DFT results

[DFT (r2SCAN)] YAuAl2 (space group Cmcm): mean atomic volume = 19.3 Å3/atom
[r²SCANh] BeSiP2 (space group I-42d): mean atomic volume = 16.6 Å3/atom
[r²SCAN+rVV10] VCr2Te4 (space group C2/m, No. 12): mean atomic volume = 24.5 Å3/atom
[DFT (r2SCAN)] MoHoCa2O6 (space group P2_1/c, No. 14): mean atomic volume = 12.8 Å3/atom
[r²SCANh] Zn2Na2Si2O7 (space group Ama2, No. 40): mean atomic volume = 12.2 Å3/atom
[DFT (r2SCAN)] Ga2GeTe (space group I-42d, No. 122): mean atomic volume = 26.5 Å3/atom
[DFT (r2SCAN)] Pd7Te (space group Fm-3m, No. 225): mean atomic volume = 15.7 Å3/atom
[rev-vdW-DF2] Sr4Te3 (space group Pm-3m, No. 221): mean atomic volume = 41.2 Å3/atom
[hybrid DFT (HSE06)] α-USrO4: mean atomic volume = 13.5 Å3/atom
[r²SCAN+rVV10] shandite-type Tl2Rh3S2: mean atomic volume = 18.5 Å3/atom
[DFT (r2SCAN)] Cr8O21 (space group P1, No. 1): mean atomic volume = 13.9 Å3/atom
[DFT (r2SCAN)] Ru2Dy5Te2 (space group Cmce, No. 64): mean atomic volume = 25.8 Å3/atom